DFT results

interface of K$_{0.5}$Na$_{0.5}$TaO$_3$ with PbHf$_{0.75}$Ge$_{0.25}$O$_3$, pseudomorphic on PbHf$_{0.75}$Ge$_{0.25}$O$_3$(001) / a dielectric-dependent hybrid + SOC / VBO (first layer relative to the second layer) -0.801 eV / computed band gap E$_g$ of the first layer 3.74 eV / computed band gap E$_g$ of the second layer 3.19 eV
Fm-3m Cu(100) on Fm-3m BaS(100) / r2SCAN+rVV10 with HSE06 band edges (remark: this method failed a lab check: a barrier's change between two metals on one substrate) / φ$_{Bn}$ 0.469 eV / φ$_{Bp}$ 2.60 eV